Computed values

When an O atom (bonded to 1 In and 3 Zn; to 1 In and 2 Zn without the defect; 2.60 Å from the defect) at interstitial H (charge -1; as a hydroxyl; nearest metals Ga at 2.5 Å, In at 2.7 Å, Zn at 3.0 Å, In at 3.4 Å and In at 3.5 Å) in amorphous InGaZnO4 (cooled at 270 K/ps) is calculated with r²SCAN (remark: not checked against measurements; a learned potential made the glass; it may ionize in a larger cell; metals trap two of the electrons, and in HSE06 such forms are almost never as stable as charge +1; without the cell's charged background, about 0.2 eV higher per unit of positive charge; with the core hole its sign may differ), the O 1s binding energy shift without final-state effects, relative to the O average in the defect-free film is -0.02 eV and the initial-state contribution to the O 1s binding energy shift, referenced to the same atom with no defect present is -0.04 eV.
We ran r²SCAN on an O atom (bonded to 3 In and 1 Ga; 3.18 Å from the defect) at interstitial H (charge -1; as H on metal; nearest metals In at 1.7 Å, Ga at 2.9 Å, In at 3.0 Å, In at 3.4 Å and In at 3.4 Å) in amorphous multicomponent oxide with In, Ga and Zn cations in a mole ratio of 3:1:2 (remark: not checked against measurements; a learned potential made the glass; usually not the lowest form at this charge; without the cell's charged background, about 0.2 eV higher per unit of positive charge; with the core hole its sign may differ) and found that its O 1s binding energy shift without final-state effects, relative to the O average in the defect-free film is -0.11 eV and its initial-state contribution to the O 1s binding energy shift, referenced to the same atom with no defect present is 0.03 eV.
We ran r²SCAN on an O atom (bonded to 1 Ga and 3 Zn; 3.74 Å from the defect) at interstitial H (charge +1; as a hydroxyl; nearest metals Zn at 2.5 Å, Zn at 2.6 Å, In at 2.7 Å, In at 2.8 Å and Ga at 2.9 Å) in amorphous multicomponent oxide with In, Ga and Zn cations in a mole ratio of 1:1:2 (remark: not checked against measurements; a learned potential made the glass; includes a lasting rearrangement of the glass; without the cell's charged background, about 0.2 eV higher per unit of positive charge; with the core hole its sign may differ) and found that its O 1s binding energy shift without final-state effects, relative to the O average in the defect-free film is -0.06 eV and its initial-state contribution to the O 1s binding energy shift, referenced to the same atom with no defect present is 0.11 eV.
We ran r²SCAN on an O atom (bonded to 2 In and 2 Zn; 3.26 Å from the defect) at an O vacancy holding one H (charge +1; as H on metal; the missing O was bonded to 1 In and 3 Zn; nearest metals Zn at 1.7 Å, Zn at 1.9 Å, In at 2.2 Å, Zn at 2.5 Å and Ga at 3.6 Å) in amorphous In-Ga-Zn oxide (In:Ga:Zn = 1:1:4) (remark: not checked against measurements; a learned potential made the glass; without the cell's charged background, about 0.2 eV higher per unit of positive charge; with the core hole its sign may differ) and found that its O 1s binding energy shift without final-state effects, relative to the O average in the defect-free film is 0.34 eV and its initial-state contribution to the O 1s binding energy shift, referenced to the same atom with no defect present is 0.09 eV.